Calculations on substitutional In at the Mo site 0.1 Å below the Mo/Si-terminated (110) surface of tetragonal MoSi2 (indium relaxes away from the ideal site) with rev-vdW-DF2 (remark: this method missed its lab check on pure metals) yield a substitution energy of In for Mo (In referenced to gas-phase InH3 minus 3/2 H2, Mo to solid Mo) of -0.81 eV and an impurity segregation energy, E(this site) − E(same site type 4.6 Å deep) of -3.65 eV. Calculations on a complex of gallium-site titanium and oxygen-site nitrogen (Ti_Ga–N_O) in monoclinic Ga2O3 (0 charge state, O site with CN = 3 and Ga site with CN = 6, Cs symmetry) with RPBE at r²SCAN's lattice yield a d(N–Ti) at the defect of 1.796 Å.